Simulation summary

Ag$_2$SnSiTe$_4$ (Fmm2), neutral Te vacancy ($\mathrm{V_{Te}}$) (site 1 of 2), simulation box of 32 atoms | DFT (r2SCAN) | calculated largest energy gap near the Fermi level: 0.495 eV | calculated energy gap between occupied and unoccupied states: 0.495 eV
Cu2MoBr6 (R-3) | rVV10 | volume: 26.1 Å³ per atom
SnTeS$_4$ (C2/m), 2D slab, 2 monolayers | rVV10 | energy of cleavage: 0.37 J/m^2
Hf$_3$VN$_4$ (Pm$\bar{3}$m) | DFT (PBEsol) (remark: not the ground state) | ΔE$_f$: -1.66 eV atom⁻¹
Ta$_2$SnO$_6$(010) surface (C2/m), film thickness 7.7 Å | hybrid DFT (HSE06) | average distance from each atom to its closest neighbor: 1.892 Å | film thickness measured between the outermost atomic centers: 5.929 Å | min. internuclear distance: 1.828 Å
Li$_7$TaO$_6$ (R3), Se atom occupying an O lattice site ($\mathrm{Se_{O}}$) (6-fold site), substituted fraction x = 1/24 | hybrid DFT (HSE06) | substitution energy E$_{sub}$: 4.18 eV
YNb$_2$B$_6$(10$\bar{1}$0) surface (P6/mmm), film thickness 14.1 Å | DFT (PBEsol) | γ$_{surf}$: 3.93 J/m^2
Ca$_4$Pd$_2$Au(10$\bar{1}$1) surface (R$\bar{3}$m), film thickness 12.7 Å | DFT (r2SCAN) | γ$_{surf}$: 0.78 J/m^2
Pb3Zn2S5 (C2/m), (010) surface, 8.2 Å film | vdW-DF2 (remark: doubtful: it includes the strain energy of another functional's geometry) | γ$_{surf}$: 0.18 J/m^2
Ba$_2$ScBiO$_6$ (R$\bar{3}$), N atom occupying an O lattice site ($\mathrm{N_{O}}$), substituted fraction x = 1/18 | DFT (r2SCAN) | substitution energy E$_{sub}$: 5.14 eV
Ag$_2$Al (P$\bar{6}$2m) | DFT (PBEsol) | volume: 16.1 Å³ per atom
Ca$_2$MnSbO$_6$ (P2$_1$/m) | DFT-LDA (remark: not the ground state) | calculated energy gap between occupied and unoccupied states: 0.128 eV
Y$_5$CS$_5$ (P$\bar{1}$), neutral Y vacancy ($\mathrm{V_{Y}}$) (site 2 of 3), 33 atoms per supercell, pure elements as reference | r²SCAN+SOC (remark: doubtful: it includes the strain energy of another functional's geometry) | energy of formation: 3.89 eV
CsGaSe$_2$(001) surface (C2/c), film thickness 11.3 Å | DFT (PBEsol) | EA: 2.85 eV
SrCa$_5$Ag$_6$ (P2/m), neutral Sr-on-Ca antisite ($\mathrm{Sr_{Ca}}$) (site 3 of 3), 24 atoms per supercell, pure elements as reference | DFT (r2SCAN) | energy of formation: 0.19 eV
Ag$_2$HgSiSe$_3$Te (Cm), Br atom occupying a Se lattice site ($\mathrm{Br_{Se}}$) (site 2 of 2), substituted fraction x = 1/12 | hybrid DFT (HSE06) | substitution energy E$_{sub}$: 0.34 eV